LAK ΔSCF on r²SCAN geometries predicts that a Ru atom (bonded to 1 F at 2.42 Å and 9 Ru at 2.57 to 2.77 Å; bonded to the added F; in the electrode's outer plane) at F on O's site (2.4 Å into the amorphous SiO2 from the electrode's outer plane) in a stack of amorphous SiO2 between Ru(0001) electrodes with 1.1 more O per nm² (remark: atoms' shifts narrowly missed their lab check; one small model of the interface) has a Ru 3d core-level shift relative to the same atom in the defect-free structure of -0.32 eV.